Computed values

According to r²SCAN + SOC, CB electrons in rhombohedral LTP (remark: The electrons are so heavy that they may hop rather than move in bands, which the calculation assumes) has a Seebeck coefficient at 900 K (doping 1e+18 per cm³) of -862 μV/K, a Seebeck coefficient at 900 K (doping 1e+19 per cm³) of -664 μV/K, a Seebeck coefficient at 900 K (doping 1e+20 per cm³) of -466 μV/K and a Seebeck coefficient at 900 K (doping 1e+21 per cm³) of -269 μV/K.